First-principles data

We ran r2SCAN+D4 on Sb₉Te₄ (R-3m) and found that its B0 is 37 GPa. We ran r2SCAN on YGe (Cmcm) and found that its B0 is 70 GPa. We ran r2SCAN on MoNi₂₀Zn₂B₆ (Fm-3m) and found that its B0 is 239 GPa. We ran r2SCAN on Ba₄ZrS₆ (R-3c) and found that its B0 is 47 GPa. We ran r2SCAN on ErPt₆Ga₃ (R-3c) and found that its B0 is 178 GPa. We ran r2SCAN+U on ZnNi12O6(OH)10F4 (C2/m) and found that its B0 is 99 GPa. We ran r2SCAN+rVV10 on BeP₂O₆ (C2/m) and found that its B0 is 32 GPa. We ran r2SCAN on In₄Sn₃O₁₂ (P-1) and found that its B0 is 181 GPa. When Zr₂Be₂C₃ (R-3m) is calculated with r2SCAN, the B0 is 221 GPa. When YNiPt₂ (P6₃/mmc) is calculated with r2SCAN, the B0 is 131 GPa. We ran r2SCAN on AcAl4 (Imma) and found that its B0 is 65 GPa. We ran r2SCAN on Nd₇Ni₆In₂Sn (Amm2) and found that its B0 is 68 GPa. When NbTcO₄ (Pbcn) is calculated with r2SCAN, the B0 is 250 GPa. We ran r2SCAN on Zr₂Ru₉AlC₃ (Pmmm) and found that its B0 is 274 GPa. When Cs₂Ag₃Cu₃Ge₈Si₆S₂₄ (R3) is calculated with r2SCAN+rVV10, the B0 is 33 GPa. When η2-CuAl (C2/m) is calculated with r2SCAN, the B0 is 127 GPa.